Simulation summary

LDA run on ZrHfS3Te (P3m1) finished: heat of formation = -1.48 eV atom⁻¹
HSE06 run on tetragonal ZnLiPt (I4mm, #107) finished: heat of formation = -0.56 eV atom⁻¹